First-principles data

| Crystal | System | Theory | Remark | Quadrupole coupling C_Q of ¹⁷O [MHz] |
|---|---|---|---|---|
| amorphous InGaZnO$_4$ cooled from the melt at 270 K/ps | O atom (bonded to 1 In, 1 Ga and 1 Zn at 1.83 to 2.09 Å), defect-free, quenched sample 8 | LAK on r2SCAN geometries | such values missed their lab check; a learned potential made the glass | 4.74 |